Computed values

formula	case	theory	remark	result
transition state in the aqueous cleavage of the Si-Si bond of Si(SiH3)F2-SiH3 (a cluster model of silicon) by HF	no further explicit waters, etchant at 1 mol/L, direct path with no adduct; at this point: Si-F forms, Si-Si breaks and H transfer	ωB97M-V/SMD//B3LYP-D4	-	Wiberg bond index of the Si–Si bond to the leaving group 0.45; IAO charge on the central Si atom 1.35 e; IAO charge q(Si) of the leaving atom 0.50 e; bond order (Wiberg) of the nascent Si–F bond 0.22
gaseous TaH2F3	name: trifluorodihydridotantalum	ωB97M-V without VV10//ωB97X-D3(BJ)	-	permanent dipole moment 0.04 D
CH3CCH adsorbed on Hf/N-terminated HfN(100)	-	detailed balance with unit sticking on r²SCAN+rVV10//rev-vdW-DF2	the same calculation in rev-vdW-DF2 missed its lab check on binding energies; the program warned about an electronic state	log₁₀ of the desorption rate coefficient in s⁻¹ at 200 °C -5.3; log₁₀ of the desorption rate coefficient in s⁻¹ at 300 °C -1.5; log₁₀ of the desorption rate coefficient in s⁻¹ at 400 °C 1.2
NH2-covered Si-terminated IrSi(011) (cell axes b < a < c)	1.57 nm² surface supercell	optB88-vdW//rev-vdW-DF2	not checked against measurements; the surface itself rearranges; may be far too high, as forms that rebuild the surface were set aside	mean reaction energy per adsorbate for forming the adlayer from NH3(g) and H2(g), at 14.6 nm⁻² -0.05 eV